{"compound": "NdReB₂O₈", "space_group": "P1̄, No. 2", "method": "r2SCAN+rVV10", "K0 [GPa]": 41}
{"compound": "Na₃CuZn₂As₃", "space_group": "P6̄2m, No. 189", "method": "r2SCAN+rVV10", "K0 [GPa]": 42}
{"compound": "Gd₂AgAu₂", "space_group": "Immm, No. 71", "method": "r2SCAN meta-GGA", "K0 [GPa]": 89}
{"compound": "SrCrF₄", "space_group": "I4/mcm, No. 140", "method": "r2SCAN+rVV10", "K0 [GPa]": 76}
{"compound": "KLaTe₄", "space_group": "P4/nbm, No. 125", "method": "r2SCAN+rVV10", "K0 [GPa]": 28}
{"compound": "KBaOs₂O₆", "space_group": "Fm3̄m, No. 225", "method": "r2SCAN meta-GGA", "K0 [GPa]": 203}
{"compound": "TlAgI2", "space_group": "I4/mcm", "method": "r2SCAN+rVV10", "K0 [GPa]": 25}
{"compound": "RbLiS", "space_group": "P4/nmm, No. 129", "method": "DFT (PBE)", "K0 [GPa]": 24}
{"compound": "LiTcIr₂", "space_group": "P6̄m2, No. 187", "method": "r2SCAN meta-GGA", "K0 [GPa]": 186}
{"compound": "HgTlSi₅As₃", "space_group": "P3m1, No. 156", "method": "r2SCAN+rVV10", "K0 [GPa]": 36}
{"compound": "Li₂AuGe", "space_group": "F4̄3m, No. 216", "method": "r2SCAN meta-GGA", "K0 [GPa]": 72}
{"compound": "hexagonal LaBr₃", "method": "r2SCAN meta-GGA", "K0 [GPa]": 30}
{"compound": "TaVW₄C₃", "space_group": "Cm, No. 8", "method": "r2SCAN meta-GGA", "K0 [GPa]": 327}
{"compound": "BaAs₂O₆", "space_group": "C2/c, No. 15", "method": "r2SCAN meta-GGA", "K0 [GPa]": 69}
{"compound": "Mg₂SiN₃", "space_group": "Cmc2₁, No. 36", "method": "r2SCAN meta-GGA", "K0 [GPa]": 140}
{"compound": "ZrPt₄", "space_group": "P4/m, No. 83", "method": "DFT (PBE)", "K0 [GPa]": 224}